Calculated properties

Compound, Case, Method, Remark, Ionization potential (IP) [eV]
iron thiogallate, "2D form, isotropic in-plane strain of +2.25%", rSCAN, -, 4.62
BiSbSeTe2, "2D form, uniaxial ε = -1.5% along the shortest lattice translation", r2SCAN meta-GGA, -, 5.17
ZrSn3S8, "2D form, uniaxial strain of -0.75% in the sheet plane, transverse to the shortest primitive vector", r2SCAN meta-GGA, -, 6.98
BiScS3, 2D form, DFT (PBE), -, 6.54
WMoS2Se2, "sheet, +0.8% biaxial strain in its plane", PBE+rVV10L, doubtful, 5.39
WSSe, 2D form, HSE06 hybrid DFT, doubtful, 6.13
BiSbS3, 2D form, DFT (PBEsol), -, 5.83
Bi2Sc2SeTe5, 2D form, HSE03, doubtful, 4.93
Zr2SSe3, sheet, MS2, doubtful, 5.87
lead monoxide, "2D form, uniaxial strain of +1.5% in the sheet plane, transverse to the shortest primitive vector", HSE06@PBE, -, 5.39
RbNbCl6, 2D form, HSE06@PBE, -, 8.57
Mo2Se2STe, 2D form, PW91, doubtful, 4.93
Ga4Te2SeS, "2D form, uniaxial ε = +1% along the shortest lattice translation", DFT-LDA, -, 5.62
ordered W0.5Mo0.5S2, 2D form, DFT (PBE), -, 5.81
ordered TlCl0.5I0.5, "2D form, isotropic in-plane strain of +6%", HSE06@PBE, doubtful, 6.05
molybdenum ditelluride, 2D form, HSE03, -, 5.10